Simulation summary

[r2SCAN+rVV10] bare W(110), band of the Mo-Cl stretch of Cl bonded to Mo and W (one mode per cell) at the reacting site after the step MoCl4* → MoCl3* + Cl* (earlier: MoCl5 dissociates at its bond to Cl), 1.1 nm² cell (remark: such values missed their lab check in r2SCAN+rVV10; the product may have lower forms): wave number (harmonic) = 319 cm-1
[r2SCAN] zinc-blende gallium arsenide, sulfur on the arsenic site adjacent to interstitial hydrogen, charge 0, C3v symmetry, local vibrational mode: the 2nd highest of 4, a bend or wag of H across its bond to Ga, 2-fold degenerate: wave number within the harmonic approximation = 754 cm-1, harmonic vibrational frequency (64-site supercell, single k-point) = 783 cm-1, harmonic wavenumber with deuterium substituted for the hydrogen atom of the defect = 536 cm-1
[r2SCAN] hexagonal lanthana [#164], silicon on the lanthanum site adjacent to strontium on the lanthanum site, charge 0, C1 but nearly Cs symmetry, local vibrational mode: the 4th highest of 4 (remark: its lab check passed, but had no case like this): wave number within the harmonic approximation = 781 cm-1, ω_harm (defect ²⁸Si → ³⁰Si) = 774 cm-1
[r2SCAN+rVV10] α-cristobalite SiO2(101) surface with 4.9 single silanol groups per nm², band of the bend of OH bonded to Si (mixed with the Si-O stretch of OH bonded to Si; motion of the slab's own bonds; one mode per cell) at the reacting site before the step O-H* + Hf(MeCp)2Me(OMe) → O-Hf(MeCp)Me(OMe)* + MeCpH, simulation cell of 1.6 nm² (remark: such values missed their lab check in r2SCAN+rVV10): wave number (harmonic) = 983 cm-1
[rev-vdW-DF2] adsorbate-free Mo(110), band of the C-H stretch of CH bonded to two C, Mo and Pt (mixed with the C-H stretch of CH bonded to two C and three Mo; one mode per cell) at the reacting site after the step Pt(MeCp)Me3 → Pt(MeCp)Me2* + Me*, simulation cell of 1.1 nm² (remark: such values missed their lab check in r2SCAN+rVV10; other bonds also changed, which the equation doesn't show; the product may have lower forms): wave number (harmonic) = 2923 cm-1
[r2SCAN+rVV10] amorphous InGaZnO4 slab bearing 6.9 OH per square nanometer of surface, band of the W-O stretch of OH bonded to Ga and W (one mode per cell) at the reacting site after the step O-WF5* + H2O → O-WF4(OH)* + HF (earlier: WF6 binds at O-H and loses F as HF), simulation cell of 1.2 nm² (remark: such values missed their lab check in r2SCAN+rVV10; one small patch, and a learned potential made the glass; the product may have lower forms): wave number (harmonic) = 422 cm-1
[r2SCAN] wurtzite gallium nitride, boron on the gallium site adjacent to manganese on the gallium site, charge +2, Cs symmetry, local vibrational mode: the 5th highest of 8 found about its light atoms, mostly of atoms other than the defect's B, in a phonon gap (remark: its lab check passed, but had no case like this): wave number within the harmonic approximation = 500 cm-1, harmonic vibrational frequency with one ¹⁴N atom 1.53 Å from the defect's B replaced by ¹⁵N = 492 cm-1
[PBEsol] hydroxylated monoclinic HfO2(-111), with 2.3 terminal OH and 2.3 bridging OH per nm², band of the Ti-Cl stretch of Cl bonded to Ti (mixed with the antisymmetric Hf-O stretch of O bonded to three Hf and Ti; antisymmetric Hf-O stretch of OH bonded to two Hf; one mode per cell) at the reacting site after the step O-H* + TiCl4 → O-TiCl3* + HCl, 1.3 nm² cell (remark: such values missed their lab check in r2SCAN+rVV10; the product may have lower forms; less sure, as it couples to atoms that were held): wave number (harmonic) = 428 cm-1
[rev-vdW-DF2] (0001) surface of β-Si3N4 bearing 6.0 NH2 and 6.0 NH per square nanometer, band of the N-H stretch of hydrogen-bonded NH bonded to two Si (one mode per cell) at the reacting site after the step N-HfCl(NH2)2* + NH3 → N-Hf(NH2)3* + HCl (earlier: HfCl4 binds at N-H and loses Cl as HCl, then NH3 replaces the grafted group's Cl with NH2, releasing HCl (twice)), simulation cell of 1.5 nm² (remark: such values missed their lab check in r2SCAN+rVV10; the product may have lower forms): wave number (harmonic) = 3202 cm-1
[RPBE at r2SCAN's lattice] wurtzite zinc oxide [#186], nitrogen on the oxygen site adjacent to a zinc-site vacancy, charge +1, C1 symmetry, local vibrational mode: the 2nd highest of 3, in a phonon gap (remark: its lab check passed, but had no case like this; the defect's name may not fit its relaxed structure): wave number within the harmonic approximation = 358 cm-1
[r2SCAN+rVV10] H/Si(100)-(2×1) at 1 ML coverage (one H on each dimerized Si), band of the C-C stretch of CH3 bonded to C (mixed with the rock of CH3 bonded to C; the 2nd highest in wavenumber of 3 such; one mode per cell) at the reacting site after the step Si-H* + Mo(NtBu)2(NMe2)2 → Si-Mo(NtBu)2(NMe2)* + HNMe2, simulation cell of 1.2 nm² (remark: the product may have lower forms): wave number (harmonic) = 919 cm-1, harmonic frequency of the deuterated isotopologue (D replacing H) = 740 cm-1
[r2SCAN+rVV10] hydroxylated α-Al2O3(0001) with a bridging OH density of 15.3 nm⁻², band of the antisymmetric Mo-F stretch of F bonded to Mo (mixed with the Mo-O stretch of OH bonded to Mo; the higher in wavenumber of 2 such; one mode per cell) at the reacting site after the step O-MoF5* + H2O → O-MoF4(OH)* + HF (earlier: MoF6 binds at O-H and loses F as HF), simulation cell of 1.4 nm² (remark: such values missed their lab check in r2SCAN+rVV10; the product may have lower forms; less sure, as it couples to atoms that were held): wave number (harmonic) = 670 cm-1, harmonic frequency of the deuterated isotopologue (D replacing H) = 660 cm-1
[RPBE at r2SCAN's lattice] hafnon (hafnium silicate), phosphorus on the silicon site adjacent to a silicon-site vacancy, charge 0, C1 symmetry, local vibrational mode: the highest of 2, mainly a stretch of O-O (remark: its lab check passed, but had no case like this; may lie within the host's longitudinal optical band): wave number within the harmonic approximation = 1134 cm-1
[PBEsol] bare Ir(111), band of the antisymmetric C-H stretch of CH3 bonded to C (2 modes per cell) at the reacting site after the step Ru(EtCp)2 → C14H17Ru* + H* (Ru(EtCp)2 dissociates at a C-H bond of an ethyl's CH3), 1.0 nm² cell (remark: such values missed their lab check in r2SCAN+rVV10; the product may have lower forms): intensity-weighted centroid of the harmonic frequencies = 3010 cm-1
[r2SCAN+rVV10] Ru(0001), with a quarter layer of O in hcp hollows (2×2), band of the Mo-O stretch of O bonded to Mo and two Ru (one mode per cell) at the reacting site after the step MoO2Cl2 → MoO2Cl* + Cl*, 1.0 nm² cell (remark: such values missed their lab check in r2SCAN+rVV10; the product may have lower forms): wave number (harmonic) = 543 cm-1
[PBEsol] 2H-WSe2 [P63/mmc], N on Se's site next to P on Se's site, 2H polytype, at the measured lattice, charge 0, C1 symmetry, local vibrational mode: the highest of 7: wave number within the harmonic approximation = 608 cm-1
[PBEsol at r2SCAN's lattice] 3C-silicon carbide, nitrogen on the carbon site adjacent to interstitial hydrogen, 3C polytype, charge 0, C2v symmetry, local vibrational mode: the highest of 4: wave number within the harmonic approximation = 1587 cm-1
[r2SCAN] wurtzite aluminum nitride [#186], titanium on the aluminum site adjacent to interstitial hydrogen, charge -1, Cs symmetry, local vibrational mode: the highest of 3, mainly a stretch of Ti-H: wave number within the harmonic approximation = 1855 cm-1, harmonic wavenumber with deuterium substituted for the hydrogen atom of the defect = 1325 cm-1
[r2SCAN] zinc-blende ZnS, phosphorus on the sulfur site, charge -1, Td symmetry, local vibrational mode: the highest of 2, 3-fold degenerate: wave number within the harmonic approximation = 396 cm-1, harmonic vibrational frequency (64-site supercell, single k-point) = 398 cm-1
[r2SCAN+rVV10] adsorbate-free Rh(111), band of the bend of CH bonded to two C and Rh (the 2nd highest in wavenumber of 6 such; one mode per cell) at the reacting site before the step C5H5* + H* → CpH (earlier: CpH dissociates at a bond to H), simulation cell of 1.0 nm² (remark: such values missed their lab check in r2SCAN+rVV10): wave number (harmonic) = 1250 cm-1, harmonic frequency of the deuterated isotopologue (D replacing H) = 975 cm-1